{"compound": "Zr5Zn", "space_group": "P4/mmm, no. 123", "method": "PBEsol", "bulk modulus [GPa]": 100}
{"compound": "KIrSe2", "space_group": "R3m, no. 160", "method": "PET-OMat-S (machine-learned potential)", "bulk modulus [GPa]": 54}
{"compound": "ordered Sn0.25Ge0.75O2", "space_group": "Cmmm, no. 65", "method": "PET-OMAD-S (machine-learned potential)", "bulk modulus [GPa]": 211}
{"compound": "KLi6PO6", "space_group": "R-3m, no. 166", "method": "PET-OMAD-S (machine-learned potential)", "bulk modulus [GPa]": 102}
{"compound": "LiLuS2", "space_group": "P-3m1", "method": "SevenNet-0 (machine-learned potential)", "bulk modulus [GPa]": 45}
{"compound": "Ag2ZnSiS2Se2", "space_group": "Fmm2, no. 42", "method": "PET-OMAD-S (machine-learned potential)", "bulk modulus [GPa]": 65}
{"compound": "ReAlSn", "space_group": "P4/nmm, no. 129", "method": "PBEsol", "bulk modulus [GPa]": 166}
{"compound": "Cr4Ir3Rh", "space_group": "I4/mmm, no. 139", "method": "PET-OMat-S (machine-learned potential)", "bulk modulus [GPa]": 242}